First-principles data

| Formula | Case | Functional | Result |
|---|---|---|---|
| gaseous Sr(dmae)2 | dmae: 2-dimethylaminoethoxo | PBE0-D3(BJ) | Sr-O distance (centre to ligand) 2.246 Å; Sr-N distance (centre to ligand) 2.700 Å; intrinsic atomic orbital charge on the central Sr 1.84 e; Bader charge on the central Sr 1.60 e |
| gaseous Sr(OH)⁻ | singlet, anion of: hydroxostrontium | ωB97X-D3(BJ) | Sr-O distance 2.184 Å |
| gaseous SrO⁻ | doublet, anion of: strontium monoxide | ωB97X-D3(BJ) | Sr-O distance 1.979 Å |
| gaseous Sr(O2CH)⁻ | singlet, anion of: (formato)strontium | ωB97X-D3(BJ) | Sr-O distance (center to ligand) 2.543 Å; O-Sr-O angle 52 degrees |